Q: What does r²SCAN+rVV10 give for a shorted capacitor of polar (Pca21) Hf0.5Zr0.5O2 (001) between O-ended IrO2(100) electrodes (8 cation planes thick, ordered alloy, rutile IrO2 strained to fit the film, abrupt single-domain model, polarization counted from cubic fluorite, with 1/2 O added for each outermost cation at its top interface, polarized toward the top interface, reached by spontaneous reversal from the opposite polarity) (remark: not checked against measurements; the reference film became distorted at an interface)?
A: The shift of the top interface's electron barrier from the stoichiometric interface's (with the stoichiometric capacitor polarized the opposite way) is -0.90 eV.